Simulation summary

Compound, Functional, Density [g/cm³], Energy above competing phases [meV/atom], Cohesive energy [eV/atom]
3R-ScAgO2, r2SCAN+rVV10, 5.63, -24, 5.80